{"compound": "amorphous In-Ga-Zn-O (In:Ga:Zn = 3:2:1)", "system": "O atom (neighbours In at 2.08 Å (which has 5 O), In at 2.12 Å (6 O), In at 2.15 Å (6 O), In at 2.18 Å (6 O)), defect-free, quenched sample 8", "method": "r2SCAN ΔSCF", "remark": "not checked against measurements; a learned potential made the glass", "E_B(O 1s) − ⟨E_B(O 1s, defect-free film)⟩ [eV]": -0.19}
{"compound": "gallium(III) phosphide (GaP)", "system": "Cu dopant on a Ga site (Cu_{Ga}), charge 0, spin 1, about C3v symmetry, nucleus: Cu with 4 P at 2.27 to 2.32 Å, part of the defect and with the most spin", "method": "DD-PBE0 on HSE06 geometries", "remark": "transition-metal guests' couplings missed their lab check; sensitive to the k-mesh; rough, as it's sensitive to the k-mesh; the orbital term is left out, and may be large", "dipolar ⁶³Cu hyperfine coupling A_dip (A∥ = A_iso + 2A_dip) [MHz]": -28.3}
{"compound": "indium gallium oxide (amorphous, 3 In per 1 Ga)", "system": "In atom (bonded to 7 O at 2.18 to 2.58 Å), defect-free, quenched sample 7", "method": "r2SCAN with semicore states", "remark": "such values missed their lab check, which had only other elements; a learned potential made the glass", "¹¹⁵In C_Q [MHz]": 144}
{"compound": "tetragonal (P42/nmc) ZrO2 with Sr on 6.25% of the cation sites and Nb on 12.5% of the cation sites", "system": "stress-free, one quasi-random Zr26Nb4Sr2O64 cell", "method": "DFT (PBEsol)", "remark": "not checked against measurements; the tetragonal cell is distorted, and is tetragonal only on average", "shortest lattice parameter of the pseudocubic cell [Å]": 5.089, "median of the three pseudocubic lattice parameters [Å]": 5.111, "max(a_pc, b_pc, c_pc) [Å]": 5.294}
{"compound": "AlCl* dissociation to Al* and Cl* on Al-terminated Ni2Al3(10-11)", "method": "rev-vdW-DF2", "remark": "this method puts whole depositions too far uphill", "reaction energy for separately adsorbed reactants and products [eV]": -0.33}
{"compound": "Nb4N3", "space_group": "I4/mmm", "system": "interstitial Ir", "method": "RPBE on r2SCAN geometries", "remark": "not checked against measurements", "heat of solution of Ir from bulk iridium [eV]": 4.46}
{"compound": "amorphous Ga2O3 (a-Ga2O3)", "system": "O atom (neighbours Ga at 1.89 Å (which has 4 O), Ga at 1.93 Å (4 O), Ga at 1.98 Å (4 O); 2.02 Å from the defect) at an O vacancy (charge +2; the missing O was bonded to 3 Ga; nearest metals Ga at 2.3 Å, Ga at 2.3 Å, Ga at 2.5 Å, Ga at 3.1 Å and Ga at 3.1 Å), 1 eV broadening, energy scale calibrated to ZnO's measured peak", "method": "LAK with a full core hole on r2SCAN geometries", "remark": "such values missed their lab check; a learned potential made the glass", "O K-edge absorption onset at a cross section of 0.25 Mb [eV]": 532.70, "O K-edge absorption centroid position in the 528–548 eV window [eV]": 538.42, "E_peak (O K-edge XAS, peak 1 of 3) [eV]": 534.0, "O K-edge photoabsorption peak location (no. 2 of 3) [eV]": 537.4, "photon energy at the 3rd of 3 O K-edge absorption maxima [eV]": 542.8}
{"compound": "polar orthorhombic (Pca21) ZrO2 with N on 1.56% of the anion sites and Cl on 1.56% of the anion sites", "system": "stress-free, Zr32O62NCl cell", "method": "r2SCAN meta-GGA", "remark": "not checked against measurements", "a lattice parameter [Å]": 5.304, "lattice parameter b [Å]": 5.090, "lattice parameter c [Å]": 5.115}
{"compound": "monoclinic ZrO2 (-111) surface without adsorbates", "system": "etch step ClF3(g) → ClF2 (on 1 O) + F (on 1 Zr) (ClF3 breaking its Cl-F bond), 1.33 nm² cell", "method": "HSE06-D3(BJ)//r2SCAN+rVV10", "calculated band gap of the thin slab before the reaction step, including surface states [eV]": 5.25, "slab HOMO energy vs. vacuum before the reaction step [eV]": -7.57, "pre-reaction lowest unoccupied energy level of the slab with respect to vacuum [eV]": -2.32}
{"compound": "the gas-phase ligand exchange Pt(CH3)2(cod) + BCl3 → Pt(CH3)(cod)Cl + BCl2CH3", "system": "cod: 1,5-cyclooctadiene", "method": "PBE0-D3(BJ)//ωB97X-D3(BJ)", "remark": "not checked against measurements; a far lower saddle may exist", "singlet TS enthalpy relative to isolated reactants (T = 298 K) [kJ/mol]": 10.6}
{"compound": "α-PbO2-type TiO2 with 1 Ce for Ti in 16 formula units", "system": "stress-free", "method": "HSE06 on r2SCAN+rVV10 geometries", "remark": "the same calculation in r2SCAN+rVV10 missed its lab check; the rutile cell can't hold a distortion that may lower it; these methods wrongly put other TiO2 phases below rutile; the α-PbO2-type cell's phonons weren't tested", "total energy with respect to the rutile phase [meV per formula unit]": -31.2}
{"compound": "amorphous In-Ga-Zn oxide (In:Ga:Zn = 4:2:3)", "system": "O atom (neighbours Zn at 2.01 Å (which has 5 O), In at 2.11 Å (5 O), In at 2.12 Å (5 O), Ga at 2.15 Å (5 O); 2.77 Å from the defect) at an O vacancy (charge +2; the missing O was bonded to 2 In and 1 Ga; nearest metals In at 2.3 Å, In at 2.3 Å, Ga at 2.4 Å, Zn at 2.6 Å and Zn at 3.4 Å)", "method": "LAK with a full core hole on r2SCAN geometries", "remark": "such values missed their lab check; a learned potential made the glass", "O K-edge absorption onset shift relative to the same atom without the defect [eV]": 0.05, "O K-edge absorption centroid shift relative to the same atom without the defect [eV]": 0.13}